First-principles data

trigonal BiPb5Te6 in P-3m1
functional: r2SCAN, from the Fermi surface
r2SCAN mean plasma frequency ω_p: 2.43 eV

orthorhombic AlSiAs in Pmn2_1
functional: DFT-r2SCAN
high-frequency dielectric constant ε_∞ (r2SCAN): 9.47

Cu2MgTiO4 in P2/m
functional: HSE06, on the structure from r2SCAN+U
ion-clamped dielectric constant from the HSE06 hybrid functional: 5.41

orthorhombic FeAlO4H2(010) slab in Pmn2_1
functional: r2SCAN+rVV10
surface energy σ: 0.49 J/m2

cubic V4Zn3Rb6S16 in I-43d, temperature: 300
functional: Boltzmann equation in PET-MAD, on a structure that the potential relaxed and DFT didn't
coherence (tunnelling) conductivity normalised to total κ_L at 300 K (BTE, MLIP force constants): 38.86 %
relative weight of the four-phonon channel in the scattering of phonons that carry heat, from MLIP-based Boltzmann transport at 300 K: 7.0 %
Λ_50 at 300 K (phonon BTE, MLIP): 36.8 nm
BTE-calculated a-axis lattice thermal conductivity κ_L at T = 300 K using a machine learning potential (MLP): 0.55 W/m·K
κ_L along b at 300 K (BTE, MLIP): 0.55 W/m·K
κ_L along c at 300 K (MLIP-BTE): 0.55 W/m·K

hexagonal BeHfSi in P6_3/mmc
functional: r2SCAN+rVV10
volume per atom: 13.9 A^3/atom

tetragonal SnIn2ZnAs4(121) slab in I-4
functional: r2SCAN+rVV10
surface energy σ: 0.79 J/m2

monoclinic W2SrO6 in C2/m
functional: r2SCAN+U, with HSE06's ε∞
static relative permittivity: 13.5